Simulation summary

We ran r2SCAN meta-GGA on the lanthanum cobalt germanide La2CoGe2 (space group C2/m) and found that its formation energy is -0.70 eV/atom.
We ran r2SCAN meta-GGA on PSSc (space group P4/nmm) and found that its formation energy is -1.55 eV/atom.
We ran r2SCAN meta-GGA on intermetallic Ni7Pt5 (space group C222) and found that its formation energy is -0.08 eV/atom.
When intermetallic Sc6InSn (space group P4/mmm) is calculated with r2SCAN meta-GGA, the formation energy is -0.43 eV/atom.
We ran r2SCAN meta-GGA on ordered Ba1.5Ca1.5Ag2 (space group Amm2) and found that its formation energy is -0.22 eV/atom.
We ran r²SCAN+rVV10 on C13H16O3Si (space group Cc) and found that its formation energy is -0.23 eV/atom.
We ran r2SCAN meta-GGA on the gold gallium germanide AuGaGe (space group F-43m) and found that its formation energy is -0.02 eV/atom.
When Y6Pd2Ag (space group Immm) is calculated with r2SCAN meta-GGA, the formation energy is -0.47 eV/atom.
When intermetallic ScZrCr4 (space group I-4m2) is calculated with r2SCAN meta-GGA, the formation energy is 0.15 eV/atom.
When intermetallic Sc4NiGa (space group P21/m) is calculated with r2SCAN meta-GGA, the formation energy is -0.39 eV/atom.
We ran r²SCAN+U on the bismuth iron hafnium oxide Bi2FeHfO6 (space group P21/c) and found that its formation energy is -2.10 eV/atom.
We ran r²SCAN+rVV10 on the lead oxide Pb2O3 (space group Cmcm) and found that its formation energy is -1.14 eV/atom. When Pb2O3 (P21/c) is measured, the formation enthalpy is -491.7 kJ/mol (298 K).
When Sr2Mg4GaSn3 (space group P-4m2) is calculated with r2SCAN meta-GGA, the formation energy is -0.46 eV/atom.
We ran r²SCAN+U+rVV10 on C8H16CoO12 (space group P-1) and found that its formation energy is -0.88 eV/atom.
We ran r2SCAN meta-GGA on intermetallic Ba3Pt7Ag2 (space group R-3m) and found that its formation energy is -0.67 eV/atom.
When MgRh3Ga2 (space group P4/mmm) is calculated with r2SCAN meta-GGA, the formation energy is -0.74 eV/atom.
We ran r²SCAN+U on the neodymium dysprosium chromium oxide NdDyCr2O8 (space group F222) and found that its formation energy is -2.77 eV/atom.
When intermetallic SrZn2Al5 (space group Immm) is calculated with r2SCAN meta-GGA, the formation energy is -0.17 eV/atom.
When the yttrium tin selenide Y6SnSe4 (space group Cmcm) is calculated with r²SCAN+rVV10, the formation energy is -1.69 eV/atom.
When the strontium silver copper fluoride SrAg2CuF6 (space group P21/c) is calculated with r2SCAN meta-GGA, the formation energy is -2.23 eV/atom.
When CsCl-type LiAu (space group Pm-3m) is calculated with r2SCAN meta-GGA, the formation energy is -0.53 eV/atom.
We ran r²SCAN+rVV10 on S4SbSr6 (space group Cmcm) and found that its formation energy is -2.06 eV/atom.
We ran r2SCAN meta-GGA on intermetallic BaCu4Zn9 (space group I4/mcm) and found that its formation energy is -0.18 eV/atom.
When the sodium manganese indium bromide Na3MnIn3Br8 (space group R-3m) is calculated with r²SCAN+U+rVV10, the formation energy is -1.22 eV/atom.